First-principles data

At the SCAN+rVV10 level, Ag2Mg4Sr (space group #136) shows a density of states within about 0.4 eV of the Fermi energy of 0.419 states/eV per atom.
According to HSE06, a neutral Pt vacancy (4-fold site) in Ca2TiPt3Si4 (space group P-4m2) (30-atom cell) has a density of states within about 0.4 eV of the Fermi energy of 0.379 states/eV per atom.
At the PBEsol level, a neutral vanadium monovacancy (v(V)) (next to 5 Ru and 9 V) in RuV2 (space group #164) (36-atom cell) (remark: doubtful: the average over energy may be far from the value at the Fermi level itself, and can even change the other way) shows a density of states within about 0.4 eV of the Fermi energy of 0.749 states/eV per atom.
According to PBEsol, a neutral C vacancy (next to 4 Nb and 2 Ta) in TaNb4VC3 (space group P1) (36-atom cell) has a density of states within about 0.4 eV of the Fermi energy of 0.518 states/eV per atom.
According to HSE06, neutral Hf on the Ti site (Hf(Ti)) in VTi2Hf2N5 (space group #166) (40-atom cell) has a density of states within about 0.4 eV of the Fermi energy of 0.308 states/eV per atom.
At the TM level, a neutral Se monovacancy (v(Se)) (next to 1 Mo and 2 V) in VMoSe4 (space group #51) (24-atom cell) shows a density of states within about 0.4 eV of the Fermi energy of 0.502 states/eV per atom, a spin polarization P close to the Fermi level of -9.59 % and a largest single-site spin moment (m_max) of 0.674 μB.
According to HSE06, Mg substituting for Ca (Mg(Ca)) in Al3PtCa2 (space group #166) (12.5% Mg) has a density of states within about 0.4 eV of the Fermi energy of 0.345 states/eV per atom.
At the optB88-vdW level, Pt2Nb3Ta3 (space group #155) shows a density of states within about 0.4 eV of the Fermi energy of 1.040 states/eV per atom.
According to BLYP, Ag2Ba4O (space group #11) has a density of states within about 0.4 eV of the Fermi energy of 0.659 states/eV per atom.
At the PBEsol level, AlTa5 (space group #10) shows a density of states within about 0.4 eV of the Fermi energy of 0.932 states/eV per atom.
At the HSE06 level, neutral Cu on the Al site (Cu(Al)) in AlCuPdRh (space group #216) (32-atom cell) shows a density of states within about 0.4 eV of the Fermi energy of 0.306 states/eV per atom.
According to PBEsol, Mn2Ni10AlGa3 (space group Amm2) has a density of states within about 0.4 eV of the Fermi energy of 0.778 states/eV per atom, a spin polarization P close to the Fermi level of 8.89 %, a largest single-site spin moment (m_max) of 3.289 μB and an enthalpy of mixing ΔH_mix from the I4/mmm end members MnNi5Ga2 and MnNi5Al2 of -2.398 meV/atom.